compound & space group & system & theory & remark & result \\
\hline
LaAuSn & P63mc & - & r2SCAN & may be too low, without LO-TO splitting & highest phonon frequency 168 cm-1 \\
FeNi$_{2}$O$_{12}$P$_{3}$Sr & Imma & at 600 K & r²SCAN+U & - & lattice thermal conductivity (a) 2.4 W/(m K); lattice thermal conductivity (b) 2.6 W/(m K); lattice thermal conductivity (c) 3.2 W/(m K) \\
AuSc & Pm-3m & - & r2SCAN & has imaginary modes & most imaginary phonon frequency -19 cm-1; highest phonon frequency 253 cm-1 \\
ordered Hg$_{0.25}$Cd$_{0.75}$Te & P-43m & - & r²SCAN and r²SCAN+rVV10 & - & static dielectric constant 13.2 \\
tetragonal Ge$_{3}$Nb$_{5}$ & - & at 600 K & r2SCAN & - & median free path (heat carriers) 13 nm; median speed (heat carriers) 2.9 km/s; median lifetime (heat carriers) 5.0 ps \\
Ba2ZnF6 & Cmce & holes & HSE06+SOC & The holes are so heavy that they may hop rather than move in bands, which the calculation assumes & Seebeck coefficient at 900 K (doping 1e+18 per cm³) 843 μV/K; Seebeck coefficient at 900 K (doping 1e+19 per cm³) 645 μV/K; Seebeck coefficient at 900 K (doping 1e+20 per cm³) 446 μV/K; Seebeck coefficient at 900 K (doping 1e+21 per cm³) 245 μV/K \\
monoclinic Tm(SeO$_{3}$)F & P2$_{1}$/c, no. 14 & at 300 K & r2SCAN & - & lattice thermal conductivity within one 100 nm grain (a) 2.5 W/(m K); lattice thermal conductivity within one 100 nm grain (b) 2.0 W/(m K); lattice thermal conductivity within one 100 nm grain (c) 2.0 W/(m K) \\
half-Heusler HoNiSb & - & at 300 K & r2SCAN & - & frequency below which heat is carried in 100 nm grains (50%) 85 cm-1; frequency below which heat is carried in 100 nm grains (90%) 147 cm-1 \\
SrBi2O6 & P-31m & at 300 K & r2SCAN & - & cubic forces at classical thermal displacements percent of harmonic 15; four phonon percent of heat carrying phonons scattering 5; tunnelling percent of conductivity 3 \\
MoO$_{33}$Ta$_{12}$ & C2 & - & r2SCAN & - & largest Pockels coefficient 0.27 pm/V; largest n3r 2.62 pm/V; largest n3r over the permittivity along the field 0.08 pm/V \\
Li3P7 & P212121 & - & r2SCAN & - & largest longitudinal e 0.14 C/m²; largest longitudinal d 5.0 pC/N; largest shear d 10.2 pC/N; size of hydrostatic d 0.0 pC/N; largest longitudinal g 56.2 mV m/N; largest thickness coupling k2 0.5 % \\
F$_{5}$KNaNbO & P4/nmm & - & r2SCAN & - & static dielectric constant 5.4 \\
AlB$_{6}$O$_{18}$Sr$_{6}$Y & R-3 & at 600 K & r2SCAN & - & frequency below which heat is carried (50%) 57 cm-1; frequency below which heat is carried (90%) 155 cm-1 \\
BaPdWO6 & P312 & at 600 K & r2SCAN & - & lattice thermal conductivity 2.0 W/(m K); isotopically pure lattice thermal conductivity 2.0 W/(m K); lattice thermal conductivity in 100 nm grains 1.7 W/(m K); lattice thermal diffusivity 0.80 mm²/s; isochoric heat capacity 2.52 MJ/(m³ K); heat capacity weighted anharmonic linewidth percent of frequency 3.7 \\
BiInNi$_{2}$Zr$_{2}$ & I-42d & - & r2SCAN & signs depend on the cell's orientation & piezoelectric stress coefficient (e14) 0.24 C/m²; piezoelectric stress coefficient (e36) 0.24 C/m² \\
MnZrO3 & R3c & at 300 K & r²SCAN+U & - & lattice thermal conductivity within one 100 nm grain (a) 4.4 W/(m K); lattice thermal conductivity within one 100 nm grain (b) 4.4 W/(m K); lattice thermal conductivity within one 100 nm grain (c) 4.8 W/(m K) \\